Compound  Symmetry  Case  Method  Remark  Result
2H-WS$_{2}$ (P63/mmc) with 6.25% of the S atoms replaced by N (2.3×10²¹ cm⁻³)  -  bulk layered crystal, periodic array of neutral dopants, at the undoped r2SCAN+rVV10 lattice, no spin-orbit coupling  HSE06 on r2SCAN+rVV10 geometries  not checked against measurements; its carriers are neither clearly free nor bound; the valence band edge is ill-defined  energy of the lowest VBM-derived level in the doped crystal relative to the undoped VBM -0.549 eV; spectral weight of the lowest sublevel of the split valence band edge 43 %; energy of the second-lowest VBM-derived level in the doped crystal relative to the undoped VBM 1.067 eV; spectral weight of the second-lowest VBM-derived level 48 %
one Ag atom on a free-standing 1H-MoS$_{2}$ sheet with an O impurity on one S site of the upper surface  -  where it lands from above  r2SCAN+rVV10  this method missed its lab check  out-of-plane position relative to the sheet centre plane 3.27 Å
amorphous HfO2 with 6.7 OH per nm²  -  reaction O-H* + HfCl4 → O-HfCl3* + HCl at a full inhibitor layer of benzenethiol (bound by PhSH + OH* → C6H5S* + H2O; 4.2 per nm²), 1.19 nm² cell  ωB97M-V//r2SCAN+rVV10  not checked against measurements; from a constrained structure, not a true saddle; one patch of a glass that a learned potential made; other bonds change too  transition-state energy referenced to the reactants at infinite separation 1.18 eV; activation barrier from the adsorbed state 2.00 eV; E$_{TS}$(inhibited) − E$_{TS}$(uninhibited), each at its best site 2.78 eV
C6H6 adsorbed on Si-terminated C54-TiSi2(111) precovered with 17.6 Si per nm²  -  1.82 nm² cell  rev-vdW-DF2  this method missed its lab check on clean surfaces; the layer is metastable  ΔE$_{ads}$ (negative for stable adsorption) -0.45 eV
cluster of 4 Ru atoms on Ta(110)  -  lowest form found, unreacted with the surface  RPBE  the same calculation in r2SCAN+rVV10 missed its lab check  binding energy per atom relative to isolated adatoms (positive = bound) -0.14 eV; detachment energy of one atom to an isolated adatom -0.12 eV; E/atom above the bulk metal -0.29 eV; E$_{bind}$ per atom, free-atom reference (positive = stable) 6.27 eV; energy to split into supported clusters of 2 and 2 atoms -0.01 eV
gaseous PbI2  -  name: lead diiodide  B2GP-PLYP-D3(BJ)//ωB97X-D3(BJ)  not checked against measurements; probably a little low, as the bonds to iodine come out too short  vertical electron affinity EA_v 1.62 eV; vertical electron detachment energy of the anion 1.92 eV
elementary step CH$_{3}$OH* → CH$_{3}$O* + H* on F-covered Mo(110) with 10.7 preadsorbed F atoms per nm²  -  1.12 nm² cell  harmonic transition-state theory on rev-vdW-DF2  this method missed its lab check on clean surfaces' barriers; the layer has a lower arrangement that the search missed; the barrier may be too high, as the path starts above the reactants' lowest state; counts from the reactant's rearranged layer; the top may be too high, as its layer is in a higher form than the reactant's  lg(k$_{rev}$/s⁻¹) at 300 °C, site-normalised, unit coverages -2.9
amorphous-phase InGaZnO$_{4}$  -  H atom (neighbours Zn at 1.72 Å (which has 3 O), In at 1.91 Å (4 O); nearest O at 2.51 and 2.58 Å) at an O vacancy holding one H (charge -1; as H on metal; the missing O was bonded to 3 In and 1 Zn; nearest metals In at 2.1 Å, Zn at 2.3 Å, In at 2.5 Å, In at 2.8 Å and Ga at 3.0 Å)  DFT-r2SCAN  such values missed their lab check, which had only other elements; a learned potential made the glass; it may ionize in a larger cell; metals trap two of the electrons, and in HSE06 such forms are almost never as stable as charge +1; includes a lasting rearrangement of the glass  NQCC C_Q for ²H 0.047 MHz; EFG asymmetry parameter η 0.54
a single Mg adatom on Cu(100)  -  -  RPBE  the same calculation in r2SCAN+rVV10 missed its lab check on barriers  adatom migration barrier for hopping in the most favourable direction 0.249 eV
BH3 adsorbed on Si(100)-(2×1), with one Cl on each dimer atom  -  coverage 0.85 per nm², intact  r2SCAN+rVV10  at best metastable, as a reacted form is lower in r2SCAN+rVV10  energy cost of deforming the surface to its adsorbed geometry 0.25 eV; E$_{def}$(adsorbate) 0.17 eV; interaction energy between the deformed adsorbate and the deformed surface -0.76 eV; dispersion component of the adsorption energy from the nonlocal correlation functional -0.19 eV; change in zero-point energy upon adsorption 0.12 eV; highest adsorbate harmonic frequency 2639 1/cm
gaseous FeCp(SiH3)(CO)  -  name: carbonyl(cyclopentadienyl)(silyl)iron  ωB97M-V//ωB97X-D3(BJ)  the singlet is spin-contaminated, so the true gap may differ much  electronic energy of the singlet state with respect to the triplet state 0.39 eV
amorphous In-Ga-O with In:Ga = 1:2  -  O atom (bonded to 1 In and 2 Ga; 2.89 Å from the defect) at an O vacancy (charge 0; the missing O was bonded to 4 Ga; nearest metals Ga at 1.8 Å, Ga at 2.1 Å, Ga at 2.3 Å, Ga at 2.3 Å and Ga at 3.2 Å)  HSE06 on r2SCAN geometries  such values missed their lab check; a learned potential made the glass  electric quadrupole coupling constant C_Q of the O-17 nucleus 6.34 MHz
polar orthorhombic (Pca21) HfO2 with Mg on 3.12% of the cation sites and compensating vacancies on 1.56% of the O sites  -  (111) film at +3% biaxial strain, one quasi-random Hf31MgO63 cell, uniform polarization reversal with the polar and spacer layers swapping roles  DFT-PBEsol  the same calculation in r2SCAN+rVV10 missed its lab check; another path to the same state is lower; real films switch at far lower fields  intrinsic coercive field from the maximum slope of the switching path, forward 11.5 MV/cm; E$_{c}$,int from the path's maximum slope, backward direction 10.1 MV/cm
indium antimonide  F-43m  B_In at the ISF on the (111) plane, charge 0  r2SCAN (VASP)  -  V$_{rel}$ (far from the fault) -44.6 Å³
OH-terminated amorphous SiO$_{2}$ (4.1 OH nm⁻²)  -  (tert-butyl)(dimethylamino)dimethylsilane adsorbed, 1.45 nm² cell  transition-state theory on rev-vdW-DF2//r2SCAN+rVV10  not checked against measurements; one patch of a glass that a learned potential made; the slab has a lower form  molecular desorption activation energy from the local Arrhenius slope at 250 °C 0.91 eV; log10 of the molecular desorption rate constant in s⁻¹ at 150 °C 8.5; log10 of the molecular desorption rate constant in s⁻¹ at 250 °C 10.6; log10 of the molecular desorption rate constant in s⁻¹ at 350 °C 12.0; log10 of the molecular desorption rate constant in s⁻¹ at 450 °C 13.0
reaction Ir(EtCp)(cod)* → Ir(cyclo[CCH2CH2CHCHCH2CH2CH])(EtCp)* + H* on Ir(111) precovered with 1.2 (EtCp) per nm²  -  1.61 nm² cell, cod: 1,5-cyclooctadiene  optB88-vdW//rev-vdW-DF2  the same calculation in rev-vdW-DF2 missed its lab check on clean surfaces' barriers; it binds differently on the clean surface  change in transition-state energy from the clean surface, with both energies relative to the gas 0.03 eV
gas-phase dissociative ionization e⁻ + GeCl2(OtBu) → GeCl(OtBu)⁺ + Cl + 2 e⁻  -  -  ωB97M-V//ωB97X-D3(BJ)  not checked against measurements  minimum energy thermochemically required for the reaction at 0 K 11.11 eV
extra hydrogen atom in an interstitial position near the SiO$_{2}$/SiC(1-100) boundary (4H polytype)  -  5.6 Å into the amorphous SiO2 from interface 2, bonded to 1 O at charge +1, bonded to 1 Si at charge -1  DFT-r2SCAN  one site in one model; a metastable level in HSE06; the H stays a proton, with its electrons on the stack's own atoms; the same calculation in HSE06 missed its lab check  +1/0 CTL referenced to the 4H-SiC VBM 2.24 eV; 0/-1 CTL referenced to the 4H-SiC VBM 1.16 eV
CH on Se's site in free-standing monolayer 2H-WSe2  -  -  DFT-HSE06  such sites, shapes and spins missed their lab check  N_↑ − N_↓ (q = -1) 0.0 Bohr magnetons
wurtzite AlN  P63mc  O on N's site, charge 0, spin 1/2, about Cs symmetry, nucleus: O with 4 Al at 1.85 to 2.03 Å, part of the defect, 2.03 Å from the atom with the most spin  r2SCAN on HSE06 geometries  this charge is never the stable one  ¹⁷O quadrupolar coupling constant C$_{Q}$ -0.79 MHz; site spin magnetisation (Voronoi-cell integration) 0.105 electrons
ferroelectric lithium niobate  -  Zn replacing Nb  DFT-HSE06  the host's gap is unsure  (+2/+1) CTL above the VBM 1.63 eV; (+2/+1) CTL below the CBM 3.60 eV; (+1/-3) CTL above the VBM 1.87 eV; (+1/-3) CTL below the CBM 3.36 eV
substitutional Y–S vacancy complex, with Y at the W site, in freestanding monolayer 2H-WS$_{2}$  -  -  rev-vdW-DF2  such values missed their lab check  (-1/-2) CTL above the VBM 1.83 eV; (-1/-2) CTL below the CBM 0.03 eV; (-1/-2) charge transition level relative to the vacuum level -4.10 eV
clean InP(001)-(2×4) in the mixed-dimer model  -  reaction GaCl3(g) → GaCl2* + Cl* (dissociative adsorption; GaCl2 goes to the P atom and Cl to the In atom) at the two atoms of one dimer (bare In and bare P), 2.77 nm² cell  r2SCAN+rVV10  the saddle may be that of another motion  ZPE(TS) − ZPE(adsorbed state) -0.01 eV; zero-point energy correction to the transition-state energy relative to the separated reactants 0.01 eV
amorphous Ta2O5 with 4.7 OH per nm²  -  reaction C2H5O* → C2H4 + O* + H* at a full inhibitor layer of ethanol (bound by EtOH + OH* → C2H5O* + H2O; 4.7 per nm²), 1.27 nm² cell  transition-state theory on optB88-vdW//r2SCAN+rVV10  r2SCAN+rVV10 missed its lab check on layers' densities and losses; one patch of a glass that a learned potential made; the slab has a lower form  Arrhenius parameter E$_{a}$ for the forward rate constant at 250 °C 1.83 eV; base-10 logarithm of the forward rate constant in s⁻¹ at 250 °C -4.9; log k$_{b}$ (base 10, backward reaction, s⁻¹) at 250 °C 6.6; −k$_{B}$ d ln k$_{des}$/d(1/T) of the gaseous product at 250 °C 0.29 eV; log10(k$_{des}$/s⁻¹) of the gaseous product at 250 °C 12.1
the reaction CHNH* → CNH* + H* on Si-terminated IrSi(011) (axes b < a < c)  -  -  harmonic transition-state theory on rev-vdW-DF2  this method missed its lab check on barriers  base-10 logarithm of the forward reaction rate constant in s⁻¹ at 200 °C 2.1; base-10 logarithm of the forward reaction rate constant in s⁻¹ at 300 °C 4.1; base-10 logarithm of the forward reaction rate constant in s⁻¹ at 400 °C 5.5; lg(k$_{rev}$/s⁻¹) at 300 °C, site-normalised, unit coverages 6.9
cobalt  P6$_{3}$/mmc  under a constant hydrostatic pressure of 8 GPa, in tension along [2-1-10], other stresses relaxed, stress and strain counted from the hydrostatic state  DFT-PBEsol  -  shortest interatomic distance d(Co–Co) at the highest stress for pairs that were neighbours before straining 2.4 Å; d$_{max}$(Co–Co) at peak stress over the neighbour pairs of the undeformed lattice 2.64 Å
BaPd$_{2}$As$_{2}$  I4/mmm  r2SCAN structure  r2SCAN with spin–orbit coupling  -  ballistic conductance per unit area across the (001) plane 0.185 ×10¹⁵ S/m²; ballistic conductance per unit area across the (100) plane 0.411 ×10¹⁵ S/m²; ballistic conductance per unit area across the (110) plane 0.444 ×10¹⁵ S/m²; ballistic conductance per unit area across the (101) plane 0.408 ×10¹⁵ S/m²; ballistic conductance per unit area across the (111) plane 0.442 ×10¹⁵ S/m²
clean monoclinic WO$_{3}$(001) surface  -  etch step CH3Cl(g) → CH3 (on 1 O) + Cl (on 1 W) (CH3Cl breaking its C-Cl bond), 1.08 nm² cell  r2SCAN+rVV10  not checked against measurements  energy of adsorption before the reaction step (negative if bound) -0.72 eV; energy change from the separated reactants to the product -0.39 eV
ZrGa$_{2}$  Cmmm  r2SCAN structure, axes a < c < b  DFT-PBEsol  -  ballistic conductance per unit area across the (001) plane 0.310 ×10¹⁵ S/m²; ballistic conductance per unit area across the (100) plane 0.468 ×10¹⁵ S/m²; ballistic conductance per unit area across the (010) plane 0.420 ×10¹⁵ S/m²; ballistic conductance per unit area across the (110) plane 0.469 ×10¹⁵ S/m²; ballistic conductance per unit area across the (101) plane 0.422 ×10¹⁵ S/m²; ballistic conductance per unit area across the (011) plane 0.325 ×10¹⁵ S/m²
gallium nitride  -  Au replacing Ga, in its lowest form at each charge  DFT-HSE06  not checked against measurements  (+1/0) CTL above the VBM 0.87 eV; pressure coefficient of the (+1/0) transition level relative to the valence band maximum -2 meV/GPa; ∂(E$_{CBM}$ − ε(+1/0))/∂P 40 meV/GPa
germanium  -  Hf on a lattice site, neutral, Hf relaxed off the site, like an interstitial beside a vacancy, 1e20 defects/cm³  r2SCAN + T-matrix and Boltzmann transport  this method missed its lab check; rough, as its electronic state depends on the k-points  mean phonon-defect scattering rate at 0.5 THz (force-constant perturbation only) 0.74 ns⁻¹; mean phonon-defect scattering rate at 1 THz (force-constant perturbation only) 54 ns⁻¹; mean phonon-defect scattering rate at 1.5 THz (force-constant perturbation only) 120 ns⁻¹; mean phonon-defect scattering rate at 2 THz (force-constant perturbation only) 93 ns⁻¹; mean phonon-defect scattering rate at 3 THz (force-constant perturbation only) 140 ns⁻¹; mean phonon-defect scattering rate at 4 THz (force-constant perturbation only) 230 ns⁻¹
a-InGaZnO (In:Ga:Zn = 3:1:2)  -  O atom (bonded to 2 In and 1 Zn; 3.15 Å from the defect) at an O vacancy (charge +2; the missing O was bonded to 1 In, 1 Ga and 2 Zn; nearest metals Zn at 2.3 Å, In at 2.7 Å, Zn at 2.7 Å, Ga at 2.9 Å and Ga at 3.3 Å)  DFT-r2SCAN  not checked against measurements; a learned potential made the glass; without the cell's charged background, about 0.2 eV higher per unit of positive charge; with the core hole its sign may differ  initial-state oxygen 1s core-electron binding energy minus its mean value in the film without defects -0.54 eV; initial-state ΔBE(O 1s) vs. the same atom without the defect 0.18 eV